Calculated properties

According to r2SCAN ΔSCF, an O atom (bonded to 1 Al at 2.00 Å, 2 W at 2.12 to 2.33 Å and 1 Hf at 2.28 Å; bonded to the added Al; 1.8 Å into the monoclinic HfO2(010) from the electrode's outer plane) at Al on Hf's site (3.0 Å into the monoclinic HfO2(010) from the electrode's outer plane) in a stack of monoclinic-phase HfO2(010) capacitor with W(110) electrodes and 5.6 excess O atoms per nm² (remark: atoms' shifts narrowly missed their lab check; one small model of the interface; the shift's zero is unsure by a few tenths of an eV) has an O 1s XPS chemical shift relative to the average binding energy 3–5.5 Å from the metal electrode in defect-free monoclinic HfO2(010) of -0.53 eV.
According to HSE06 ΔSCF on r2SCAN geometries, an O atom (neighbours Ga at 1.84 Å (which has 4 O), Ga at 1.87 Å (4 O), Ga at 1.88 Å (4 O); 2.75 Å from the defect) at interstitial H (charge -1; as H on metal; nearest metals Ga at 1.8 Å, Zn at 1.9 Å, In at 2.0 Å, Ga at 3.3 Å and Zn at 3.7 Å) in amorphous oxide with a metal composition of In:Ga:Zn = 2:2:1 (remark: not checked against measurements; a learned potential made the glass; usually not the lowest form at this charge; without the cell's charged background, about 0.2 eV higher per unit of positive charge) has an O 1s core-level binding energy shift relative to the O average in the defect-free film of 0.83 eV.
According to PBEsol ΔSCF on HSE06 geometries, an O atom (bonded to 2 Al at 1.77 to 1.79 Å and 2 In at 2.23 to 2.46 Å; 4.4 Å from the defect's centre; at the interface) at an O vacancy (charge +2; 1.2 Å into the amorphous Al2O3 from the interface) in a stack of amorphous Al2O3 film on bixbyite-phase In2O3(001) (remark: atoms' shifts narrowly missed their lab check; one small model of the interface; not converged with the cell's size) has a core-level O 1s binding-energy shift (relative to the mean line inside the bixbyite In2O3 without the defect) of 1.39 eV and an initial-state part of the O 1s shift (relative to the mean line inside the bixbyite In2O3 without the defect) of 0.48 eV.
At the LAK ΔSCF on r2SCAN geometries level, an O atom (neighbours Ga at 1.93 Å (which has 4 O), In at 2.18 Å (5 O), In at 2.24 Å (6 O), In at 2.24 Å (5 O); 2.46 Å from the defect) at an O vacancy holding one H (charge +1; as H on metal; the missing O was bonded to 1 In, 2 Ga and 1 Zn; nearest metals Ga at 1.8 Å, In at 2.0 Å, Ga at 2.5 Å, Zn at 2.6 Å and Ga at 3.7 Å) in amorphous oxide with a metal composition of In:Ga:Zn = 1:2:1 (remark: not checked against measurements; a learned potential made the glass; without the cell's charged background, about 0.2 eV higher per unit of positive charge) shows an O 1s core-level binding energy shift relative to the O average in the defect-free film of 0.94 eV.
According to r2SCAN ΔSCF, the O atom (of those within 4 Å) whose 1s level changes most at an O vacancy (charge 0) in amorphous In-Ga-Zn oxide (In:Ga:Zn = 4:1:1) (remark: not checked against measurements; a learned potential made the glass; some sites may ionize in a larger cell; some sites aren't minima in HSE06; some sites include a lasting rearrangement of the glass) has a mean O 1s core-level binding-energy shift over 12 sites (relative to the O mean in the defect-free film) of 0.10 eV, an O 1s core-level binding energy shift relative to the O average in the defect-free film (minimum over 12 sites) of -0.77 eV, an O 1s core-level binding energy shift relative to the O average in the defect-free film (maximum over 12 sites) of 0.82 eV and a 1σ of the O 1s CLS (N = 12 sites) of 0.40 eV.
According to r2SCAN ΔSCF, a pair made of C on the O site and Ge on the Zr site in monoclinic zirconium(IV) oxide (charge +2, on the O site with 3 Zr at 2.05 to 2.16 Å, atom: O with 1 C at 1.28 Å and 2 Zr at 2.21 to 2.46 Å, 1.3 Å from the defect) (remark: such values missed their lab check) has an O 1s core-level shift relative to the same site in the perfect crystal of 3.05 eV, an O 1s core-level binding energy shift relative to the average over O sites in the perfect crystal of 2.83 eV, an initial-state component of the oxygen 1s XPS chemical shift, referenced to the same crystallographic site in the defect-free host of 2.57 eV and a screening contribution to the O 1s binding-energy shift with respect to the corresponding site in the pristine crystal of 0.48 eV.
At the r2SCAN ΔSCF on HSE06 geometries level, an O atom (bonded to 1 H at 0.96 Å, 1 Si at 1.71 Å and 1 Hf at 2.24 Å; bonded to the added H; 1.8 Å into the amorphous SiO2 from the interface) at interstitial H (charge +1; 2.3 Å into the amorphous SiO2 from the interface) in a stack of amorphous HfO2 on amorphous SiO2 (remark: atoms' shifts narrowly missed their lab check; one small model of the interface; includes a wider rearrangement of the stack; atoms move off their sites; includes this model's interface dipole) shows an O 1s chemical shift from the average binding energy in the bulk-like region of the amorphous HfO2 in the absence of the defect of 3.60 eV.
According to HSE06 ΔSCF, an O atom (bonded to 1 H at 0.97 Å and 3 Al at 1.98 to 2.10 Å; bonded to the added H; 1.7 Å into the amorphous Al2O3 from the interface) at an O vacancy with added 2 H (charge +4; 0.1 Å into the amorphous InGaZn4O7 from the interface) in a stack of all-amorphous Al2O3-on-InGaZn4O7 stack (remark: atoms' shifts narrowly missed their lab check; one small model of the interface; includes a wider rearrangement of the stack; the passivant doesn't stay bonded at the defect) has an O 1s binding energy shift with respect to the same atom without the defect of 4.00 eV.
At the HSE06 ΔSCF on r2SCAN+rVV10 geometries level, an O atom (in HO2; bonded to O, and to 2 Hf of the surface) of reacted H2O2 (split into HO2 (on Hf) and H (on O)) on HfO2(-111) (monoclinic, clean surface) (coverage 0.76 per nm²) (remark: not checked against measurements; other products may be lower; less sure, as electrons probably drifted into a level that the hole pulls down) shows an O 1s CLS vs. gaseous H2O2 (O site bonded to H and O) of -3.39 eV.
According to PBEsol ΔSCF on HSE06 geometries, an O atom (bonded to 4 Hf at 2.11 to 2.53 Å; 4.5 Å from the defect's centre; 3.4 Å into the amorphous HfO2 from the interface) at an O vacancy (charge +2; 4.1 Å into the amorphous HfO2 from the interface) in a stack of amorphous HfO2 on amorphous Al2O3 (remark: atoms' shifts narrowly missed their lab check; one small model of the interface) has an O 1s binding energy shift with respect to the same atom without the defect of 0.31 eV, an initial-state component of the O 1s CLS vs. the same atom in the defect-free cell of 0.39 eV and an O 1s chemical shift due to final-state effects, relative to the same atom in the defect-free system of -0.08 eV.
At the r2SCAN ΔSCF level, S on O's site next to a vacancy of Si in alpha-quartz SiO2 (P3221) (charge -2, atom: O with 1 Si at 1.62 Å and 1 S at 1.71 Å, 1.4 Å from the defect) (remark: such values missed their lab check) shows an O 1s XPS chemical shift relative to the defect-free host of -2.24 eV, an initial-state term of ΔEB(O 1s) (defective minus perfect crystal) of -1.49 eV and a ΔEB(O 1s) due to final-state effects (vs. the pristine host) of -0.75 eV.
According to r2SCAN ΔSCF, an O atom (neighbours Ga at 1.85 Å (which has 4 O), Ga at 1.86 Å (4 O), Zn at 2.00 Å (4 O); 2.83 Å from the defect) at an O vacancy (charge +2; the missing O was bonded to 1 In and 2 Ga; nearest metals In at 2.1 Å, Ga at 2.6 Å, Ga at 2.7 Å, Ga at 2.8 Å and Zn at 3.0 Å) in amorphous InGaZnO4 (remark: not checked against measurements; a learned potential made the glass; includes a lasting rearrangement of the glass; without the cell's charged background, about 0.2 eV higher per unit of positive charge) has an O 1s core-level binding energy shift relative to the O average in the defect-free film of 0.44 eV.